Computed values

Al on Ga's site in free-standing monolayer GaTe was studied in HSE06 (remark: the defect holds the carrier little better than the perfect sheet does; such values missed their lab check), where its transition level above valence band (+1/0) equals -0.29 eV, its transition level below conduction band (+1/0) equals 2.46 eV and its transition level relative to the vacuum level (+1/0) equals -6.02 eV.

polar orthorhombic (Pca21) Hf0.5Zr0.5O2 with N on 6.25% of the anion sites and compensating vacancies on 3.12% of the O sites (stress-free, one quasi-random Hf16Zr16O58N4 cell, uniform polarization reversal with the polar and spacer layers swapping roles) was studied in r2SCAN (remark: the same calculation in r2SCAN+rVV10 missed its lab check; real films switch at far lower fields), where its intrinsic coercive field from the path's steepest slope (forward) equals 5.9 MV/cm and its intrinsic coercive field from the path's steepest slope (backward) equals 3.1 MV/cm.